Simulation summary

Within r2SCAN meta-GGA, KCu4F8 in C2/m is found to have a computed energy gap Eg in the insulating spin channel of 3.88 eV.

Within r²SCAN+U+rVV10, YbCoO2H2Cl2 in Pm, #6 is found to have a computed energy gap Eg in the insulating spin channel of 1.97 eV.

Within r2SCAN meta-GGA, Na2HgPuO6 in Pnnm is found to have a computed energy gap Eg in the insulating spin channel of 2.22 eV.

Within r²SCAN+rVV10, Pu3InRb3S8 in R-3m, #166 is found to have a computed energy gap Eg in the insulating spin channel of 2.19 eV.

Fe3MnCa2Sr2O12 in Pm, #6 was studied in r²SCAN+U, where its computed energy gap Eg in the insulating spin channel equals 1.23 eV.

FeCu2O4 in I4_1/amd, #141 was studied in r²SCAN+U, where its computed energy gap Eg in the insulating spin channel equals 1.47 eV.

CuZnF6 in P-31c was studied in r2SCAN meta-GGA, where its computed energy gap Eg in the insulating spin channel equals 1.48 eV.

Rb2PaPuSe4 in P2/m was studied in r²SCAN+rVV10, where its computed energy gap Eg in the insulating spin channel equals 2.80 eV.